## tetragonal NaGaTe₂ (space group I4/mcm)
DFT-LDA results
mean atomic volume: 27.1 Å³ per atom

## monoclinic CuNi₃Sn₂Bi (space group Cm)
PET-OMat-S (machine-learned potential) results
mean atomic volume: 17.5 Å³ per atom